Calculated properties

compound, space group, theory, formation energy [eV per atom]
AlMoPt2, "P4/mmm, #123", RPA@r²SCAN, -0.62
Rh6GaSn, Cmmm, DFT (PBEsol), -0.28
ordered GaP0.5As0.5, "P21/m, #11", GAM, -0.19
AgCdRbTe2, "I-4m2, #119", HSE06 hybrid DFT, -0.70